First-principles data

1. hydroxylated α-cristobalite SiO<sub>2</sub>(101) (single silanols, 4.9 OH/nm²), Cl atom (bonded to In; accepting 2 H bonds from O) of intact adsorbed InMe2Cl, adsorbed at an areal density of 0.61/nm²: r2SCAN ΔSCF on r2SCAN+rVV10 geometries (remark: its lab check passed, but had no case like this) Cl 2p3/2 binding energy (referenced to the vacuum level of the adsorbate-free surface, calibrated to one measured line) 204.06 eV
2. freestanding (100)-oriented tetragonal Hf<sub>0.5</sub>Zr<sub>0.5</sub>O<sub>2</sub> (P42/nmc) thin film with a thickness of 8 cation layers, indices in the a, b, c = 3.6, 3.6, 5.2 Å setting, Hf/Zr alternating plane by plane, after adsorption of 5 H<sub>2</sub>O per side per 37 Å² cell: r2SCAN+rVV10 (remark: not checked against measurements; it may have no barrier to the lower form; some molecules are loosely bound and turn easily; sensitive to the arrangement of H; only metastable; the k-mesh can miss a band edge) mean ionization potential (IP) of the top and bottom surfaces 5.96 eV, average electron affinity (EA) of the top and bottom surfaces 1.27 eV
3. a-Sn-Zn-O (Sn:Zn = 1:2) containing an H_i defect, sample average: HSE06 (relaxed in HSE06) (remark: a learned potential made the glass; not checked against measurements; the RPA puts such levels lower in energy; some of its traps are shallow in r2SCAN, and may ionise in a larger cell) trap depth below E<sub>C</sub> of the (+1/-1) level, with the energetically preferred site taken for each charge -0.34 eV
4. lone Pd adatom on a coherently strained 2 ML Pd overlayer on Mo(110): RPBE (remark: the same calculation in r2SCAN+rVV10 missed its lab check on metal adatoms; the adatom is partly embedded, or the surface buckles under it; probably depends on the cell's size; the added element's arrangement is assumed) adatom adsorption energy E<sub>ads</sub> (gas-phase atom as zero, negative if bound) -2.413 eV
5. In-Ga-O in the amorphous phase (In:Ga at. ratio 1:5), Ga atom (bonded to 5 O; 4.00 Å from the defect) at an O vacancy with one H 3.2 Å away (charge -1; as H on metal; the missing O was bonded to 3 Ga; the metals nearest to the vacant site are Ga at 1.6 Å, In at 1.8 Å, Ga at 2.1 Å, Ga at 3.1 Å and Ga at 3.4 Å): DFT (r2SCAN) (remark: not checked against measurements; a learned potential made the glass; metals trap two of the electrons, and in HSE06 such forms are almost never as stable as charge +1; without the cell's charged background, about 0.2 eV higher per unit of positive charge; with the core hole its sign may differ) initial-state ΔBE(Ga 1s) vs. the Ga mean in the defect-free film -0.22 eV, initial-state Ga 1s core-level binding energy shift relative to the same atom in the defect-free structure -0.27 eV
6. arsenic vacancy near the HfO<sub>2</sub>/GaAs(110) interface, interface 1 (HfO<sub>2</sub> on the upper (110) face of GaAs), 5.0 Å into GaAs, bonded to 4 Ga: DFT (r2SCAN) (remark: one site in one model; a metastable level in HSE06; the same calculation in HSE06 missed its lab check) ε(+1/0) − E<sub>VBM</sub>, GaAs 0.53 eV, ε(0/-1) − E<sub>VBM</sub>, GaAs 0.53 eV
7. TiN(111) with a full layer of O where the next N would be and H on 1/3 of those O, band of the antisymmetric Ti-O stretch of OH bonded to three Ti (2 modes per cell) at the reacting site before the step O-H* + SiMe3(NMe2) → O-SiMe3* + HNMe2, computational cell 0.9 nm² in area: r2SCAN+rVV10 (remark: such values missed their lab check in r2SCAN+rVV10; an idealized termination; less sure, as it couples to atoms that were held) intensity-weighted average harmonic wavenumber 333 cm^-1, harmonic band position after H → D exchange 304 cm^-1
8. In-Ga-O in the amorphous phase (In:Ga at. ratio 1:1), O atom (bonded to 3 In and 1 Ga; 2.90 Å from the defect) at interstitial H (charge +1; as a hydroxyl; nearest metals Ga at 2.3 Å, Ga at 2.4 Å, Ga at 2.7 Å, Ga at 2.8 Å and In at 2.9 Å): LAK on r2SCAN geometries (remark: such values missed their lab check; a learned potential made the glass) nuclear quadrupole coupling constant C_Q of ¹⁷O -1.76 MHz
9. layered hexagonal AlN co-doped with 16.7 cat% Zn and 16.7 cat% Hf, held flat, epitaxial constraint: wurtzite-phase (0001), biaxial strain -3%, single quasirandom configuration, Al<sub>32</sub>Zn<sub>8</sub>Hf<sub>8</sub>N<sub>48</sub>: DFT (r2SCAN) (remark: not checked against measurements) lattice constant a 3.122 Å, c-axis lattice parameter 5.121 Å
10. HCl dissociation (HCl* → Cl* + H*) on NiSi<sub>2</sub>(111), Si terminated, at a Cl precoverage of 9.5 per nm², slab area 1.15 × 10⁻¹⁴ cm² per cell: r2SCAN+rVV10//rev-vdW-DF2 (remark: not checked against measurements; the surface itself rearranges) Δ<sub>r</sub>E for separately adsorbed species -0.17 eV
11. amorphous Si<sub>2</sub>N<sub>2</sub>O with 1.7 NH<sub>2</sub>/nm², 3.4 OH/nm² and 3.4 NH/nm², after uptake of 0.8 HF/nm², periodic surface cell, 1.18 nm² in area: r2SCAN+rVV10 (remark: a rebuilt layer, which a real surface needn't reach; one patch of a glass that a learned potential made; the starting surface has a lower form) mean QTAIM (Bader) atomic charge of added F bonded to 1 Si -0.88 e, average F–Si distance for added F with 1 bonded Si neighbours 1.600 Å
12. Pd2Si (P-62m), Fe2P-type structure, in shear on (01-10) along [0001], other stresses relaxed: RPBE (remark: not checked against measurements; in r2SCAN an instability sets in before the peak) engineering shear strain γ at the ideal shear strength 16.7 %